Computed values

At the r2SCAN meta-GGA level, Al$_4$Au$_3$Ca$_2$Ge in P-4m2, no. 115 shows a lightness (L*) of 80, a CIELAB a* of 4, a b* coordinate in CIELAB colour space of 3 and a C* (CIELAB color) of 5.
According to r2SCAN meta-GGA, Au$_2$V in Immm, no. 71 has a lightness (L*) of 75, a CIELAB a* of 2, a b* coordinate in CIELAB colour space of 0.00 and a C* (CIELAB color) of 2.
According to r2SCAN meta-GGA, Y6Cu5 in Immm has a lightness (L*) of 73, a CIELAB a* of 4, a b* coordinate in CIELAB colour space of 9 and a C* (CIELAB color) of 10.
According to r2SCAN meta-GGA, Pt$_3$Rh$_4$Ru$_2$ in C2/m, no. 12 has a lightness (L*) of 91, a CIELAB a* of 0.00, a b* coordinate in CIELAB colour space of 2 and a C* (CIELAB color) of 2.
According to r2SCAN meta-GGA, Sr2NiPd3Ge4 in P-4m2 has a lightness (L*) of 82, a CIELAB a* of 0.00, a b* coordinate in CIELAB colour space of 12 and a C* (CIELAB color) of 12.
At the r2SCAN meta-GGA level, CSn$_2$Ti$_6$ in P-3m1, no. 164 shows a lightness (L*) of 73, a CIELAB a* of 0.00, a b* coordinate in CIELAB colour space of 2 and a C* (CIELAB color) of 2.
At the r2SCAN meta-GGA level, CoPdSc$_2$ in Fm-3m, no. 225 shows a lightness (L*) of 74, a CIELAB a* of 4, a b* coordinate in CIELAB colour space of 6 and a C* (CIELAB color) of 8.
At the r2SCAN meta-GGA level, In$_4$Mg$_9$ in I4/m, no. 87 shows a lightness (L*) of 94, a CIELAB a* of -1, a b* coordinate in CIELAB colour space of 1 and a C* (CIELAB color) of 1.
According to r2SCAN meta-GGA, Ag$_4$CaMg$_2$Zn in R-3m, no. 166 has a lightness (L*) of 87, a CIELAB a* of 10, a b* coordinate in CIELAB colour space of 3 and a C* (CIELAB color) of 10.
At the r2SCAN meta-GGA level, Al$_2$CrZn in P4/mmm, no. 123 shows a lightness (L*) of 79, a CIELAB a* of -4, a b* coordinate in CIELAB colour space of 4 and a C* (CIELAB color) of 6.
At the r2SCAN meta-GGA level, Al2 Er1 Ni1 in Cmcm shows a lightness (L*) of 78, a CIELAB a* of 1, a b* coordinate in CIELAB colour space of 1 and a C* (CIELAB color) of 1.
At the r2SCAN meta-GGA level, MoTa$_2$ in Cmcm, no. 63 shows a lightness (L*) of 79, a CIELAB a* of 1, a b* coordinate in CIELAB colour space of 3 and a C* (CIELAB color) of 3.
According to r2SCAN meta-GGA, YRhPdAu in Pmmm has a lightness (L*) of 78, a CIELAB a* of -1, a b* coordinate in CIELAB colour space of -3 and a C* (CIELAB color) of 3.
According to r2SCAN meta-GGA, La$_2$Sn$_3$ in P4/mbm, no. 127 has a lightness (L*) of 77, a CIELAB a* of 2, a b* coordinate in CIELAB colour space of 0.00 and a C* (CIELAB color) of 2.
According to r2SCAN meta-GGA, Dy1 Ge6 Mn6 in P6/mmm has a lightness (L*) of 76, a CIELAB a* of 5, a b* coordinate in CIELAB colour space of 4 and a C* (CIELAB color) of 6.
According to r2SCAN meta-GGA, Ag$_6$Sr$_2$Zn in P-3m1, no. 164 has a lightness (L*) of 90, a CIELAB a* of -2, a b* coordinate in CIELAB colour space of 4 and a C* (CIELAB color) of 4.
According to r2SCAN meta-GGA, Rh$_5$Zr$_3$ in Cmcm, no. 63 has a lightness (L*) of 78, a CIELAB a* of 2, a b* coordinate in CIELAB colour space of -1 and a C* (CIELAB color) of 2.
At the r2SCAN+U level, Fe$_2$LaO$_6$Sr in R32, no. 155 shows a lightness (L*) of 47, a CIELAB a* of 0.00, a b* coordinate in CIELAB colour space of -10 and a C* (CIELAB color) of 10.
According to r2SCAN meta-GGA, Al$_7$Ba$_2$Ge in P-4m2, no. 115 has a lightness (L*) of 82, a CIELAB a* of 0.00, a b* coordinate in CIELAB colour space of -2 and a C* (CIELAB color) of 2.
At the r2SCAN+rVV10 level, BiSr$_2$Te in Cmcm, no. 63 shows a lightness (L*) of 62, a CIELAB a* of -1, a b* coordinate in CIELAB colour space of -3 and a C* (CIELAB color) of 3.
At the r2SCAN+rVV10 level, ZrNbTe3 in C2/m shows a lightness (L*) of 72, a CIELAB a* of 0.00, a b* coordinate in CIELAB colour space of 0.00 and a C* (CIELAB color) of 0.00.
According to r2SCAN+rVV10, Sr2Pd3BiSb4 in P-4m2 has a lightness (L*) of 74, a CIELAB a* of 0.00, a b* coordinate in CIELAB colour space of 1 and a C* (CIELAB color) of 1.
According to r2SCAN meta-GGA, Al$_2$Ba$_2$Sn$_2$Sr in Immm, no. 71 has a lightness (L*) of 72, a CIELAB a* of 0.00, a b* coordinate in CIELAB colour space of -2 and a C* (CIELAB color) of 2.
At the r2SCAN meta-GGA level, Nb$_3$NiRu$_2$ in Cmmm, no. 65 shows a lightness (L*) of 80, a CIELAB a* of 1, a b* coordinate in CIELAB colour space of 0.00 and a C* (CIELAB color) of 1.
According to r2SCAN meta-GGA, AgIr$_2$Zn$_3$ in Cmmm, no. 65 has a lightness (L*) of 80, a CIELAB a* of -2, a b* coordinate in CIELAB colour space of 5 and a C* (CIELAB color) of 6.
According to r2SCAN meta-GGA, BaCoGaMg$_2$ in P4/mmm, no. 123 has a lightness (L*) of 74, a CIELAB a* of 1, a b* coordinate in CIELAB colour space of -4 and a C* (CIELAB color) of 5.
According to r2SCAN meta-GGA, Fe$_2$Si$_2$U in I4/mmm, no. 139 has a lightness (L*) of 76, a CIELAB a* of -1, a b* coordinate in CIELAB colour space of 5 and a C* (CIELAB color) of 5.
At the r2SCAN meta-GGA level, Sr2InSn5 in Immm shows a lightness (L*) of 91, a CIELAB a* of -1, a b* coordinate in CIELAB colour space of 5 and a C* (CIELAB color) of 5.
At the r2SCAN meta-GGA level, CoGeNi$_2$ in P4/mmm, no. 123 shows a lightness (L*) of 84, a CIELAB a* of 0.00, a b* coordinate in CIELAB colour space of 4 and a C* (CIELAB color) of 4.
According to r2SCAN meta-GGA, As$_4$CuNi$_3$Y$_2$ in P-4m2, no. 115 has a lightness (L*) of 76, a CIELAB a* of -2, a b* coordinate in CIELAB colour space of 1 and a C* (CIELAB color) of 2.
According to r2SCAN meta-GGA, Au$_3$Ba$_2$Zn$_2$ in Cmcm, no. 63 has a lightness (L*) of 80, a CIELAB a* of 2, a b* coordinate in CIELAB colour space of 4 and a C* (CIELAB color) of 4.
At the r2SCAN meta-GGA level, FeNi$_3$ in Pmmm, no. 47 shows a lightness (L*) of 84, a CIELAB a* of 1, a b* coordinate in CIELAB colour space of -1 and a C* (CIELAB color) of 1.